| formula | space group | functional | result |
|---|---|---|---|
| CdCu$_2$GeSe$_3$S | Cm | r²SCAN | electrons per atom (filled shells, Ge 4p) 2.2; electrons per atom (filled shells, Se 4p) 4.7; band centre from the valence band top (filled shells, Se 4p) -3.63 eV; electrons per atom (filled shells, S 3p) 4.8; band centre from the valence band top (filled shells, S 3p) -4.21 eV |
| Ir$_3$Ni$_{13}$ | Amm2 | r²SCAN | electrons per atom (filled shells, Ni 3d) 8.8; band centre from the Fermi level (filled shells, Ni 3d) -2.33 eV; electrons per atom (filled shells, Ir 5d) 8.0; band centre from the Fermi level (filled shells, Ir 5d) -3.69 eV |
| In$_5$Ca | Cmmm | r²SCAN | electrons per atom (filled shells, In 5s) 1.3; band centre from the Fermi level (filled shells, In 5s) -4.89 eV; electrons per atom (filled shells, In 5p) 2.0; band centre from the Fermi level (filled shells, In 5p) -3.22 eV |
| Pt$_2$IrRuLa$_6$ | R3 | r²SCAN | electrons per atom (filled shells, Ir 5d) 8.0; band centre from the Fermi level (filled shells, Ir 5d) -2.70 eV; electrons per atom (filled shells, Pt 5d) 8.9; band centre from the Fermi level (filled shells, Pt 5d) -3.79 eV |
| Sc2Ir3Ga5 | Cmc21 | r²SCAN | electrons per atom (filled shells, Ga 4p) 2.2; band centre from the Fermi level (filled shells, Ga 4p) -3.79 eV |
| Mo$_3$N$_2$Cl$_{11}$ | Pca2$_1$ | r²SCAN+U+rVV10 | electrons per atom (filled shells, Mo 4d) 3.9; band centre from the valence band top (filled shells, Mo 4d) -3.82 eV; electrons per atom (filled shells, N 2p) 3.5; band centre from the valence band top (filled shells, N 2p) -3.37 eV; electrons per atom (filled shells, Cl 3p) 5.3; band centre from the valence band top (filled shells, Cl 3p) -2.25 eV |
| Na2Ce(CO3)(PO4) | P21/m | r²SCAN+U | electrons per atom (filled shells, P 3p) 1.0; band centre from the valence band top (filled shells, P 3p) -7.28 eV; electrons per atom (filled shells, O 2p) 4.9; band centre from the valence band top (filled shells, O 2p) -4.82 eV |
| NH$_4$TlBr$_3$ | P1 | r²SCAN+rVV10 | electrons per atom (filled shells, H 1s) 0.5; band centre from the valence band top (filled shells, H 1s) -8.47 eV; electrons per atom (filled shells, Br 4p) 5.4; band centre from the valence band top (filled shells, Br 4p) -1.68 eV |
| PdNi$_9$Co$_2$ | P4/mmm | r²SCAN | electrons per atom (filled shells, Co 3d) 7.7; band centre from the Fermi level (filled shells, Co 3d) -3.21 eV; electrons per atom (filled shells, Ni 3d) 8.8; band centre from the Fermi level (filled shells, Ni 3d) -2.39 eV; electrons per atom (filled shells, Pd 4d) 9.3; band centre from the Fermi level (filled shells, Pd 4d) -3.71 eV |
| Mg2AgZnGa | P21/m | r²SCAN | electrons per atom (filled shells, Ga 4p) 3.2; band centre from the Fermi level (filled shells, Ga 4p) -3.22 eV |
| GaPt$_9$Mg$_2$ | P4/mmm | r²SCAN | electrons per atom (filled shells, Pt 5d) 9.0; band centre from the Fermi level (filled shells, Pt 5d) -3.37 eV; electrons per atom (filled shells, Ga 4s) 1.3; band centre from the Fermi level (filled shells, Ga 4s) -6.70 eV; electrons per atom (filled shells, Ga 4p) 2.2; band centre from the Fermi level (filled shells, Ga 4p) -4.97 eV |
| Ta2Cr3Ga | R-3m | r²SCAN | electrons per atom (filled shells, Ga 4p) 2.5; band centre from the Fermi level (filled shells, Ga 4p) -3.50 eV |
| Mg$_{11}$La$_3$ | Immm | r²SCAN | electrons per atom (filled shells, La 5d) 3.0; band centre from the Fermi level (filled shells, La 5d) -1.22 eV; electrons per atom (filled shells, La 4f) 0.1; band centre from the Fermi level (filled shells, La 4f) -0.75 eV |
| NbZr$_2$Hf$_3$N$_6$ | C2/m | r²SCAN | electrons per atom (filled shells, N 2p) 4.1; band centre from the Fermi level (filled shells, N 2p) -5.76 eV |
| Cm2CF2 | P-3m1 | r²SCAN | electrons per atom (filled shells, Cm 6d) 1.5; band centre from the valence band top (filled shells, Cm 6d) -3.17 eV; electrons per atom (filled shells, Cm 5f) 7.1; band centre from the valence band top (filled shells, Cm 5f) -2.35 eV; electrons per atom (filled shells, C 2p) 3.3; band centre from the valence band top (filled shells, C 2p) -0.75 eV |
| HfSrBr$_6$ | C2/m | r²SCAN+rVV10 | electrons per atom (filled shells, Hf 5d) 2.5; electrons per atom (filled shells, Br 4p) 5.5; band centre from the valence band top (filled shells, Br 4p) -1.44 eV |